DFT results

We ran PET-OMat-S (machine-learned potential) on Hf4Al2CN [P-3m1, no. 164] and found that its bulk modulus B_0 is 142 GPa.

When TiZrSi2 [Pmc21] is calculated with MACE-MPA-0 (machine-learned potential), the bulk modulus B_0 is 150 GPa.

When AlNbC2 [P-6m2, no. 187] is calculated with MACE-MPA-0 (machine-learned potential), the bulk modulus B_0 is 185 GPa.

We ran PBE+D3(BJ) on ordered NbS1.5Se0.5 [P3m1, no. 156] and found that its bulk modulus B_0 is 54 GPa.